Crystal & Symmetry & Method & Volume [Å³ per atom] \\
\hline
strontium calcium tin sulfide Sr2CaSnS4 & P2/m & DFT (r2SCAN) & 25.9 \\
cesium gadolinium oxide Cs5GdO4 & I-4 & DFT (PBE) & 28.6 \\